[HSE] Cu2 Ge1 Mg1 O4 (C2/m): computed lowest direct bandgap = 2.45 eV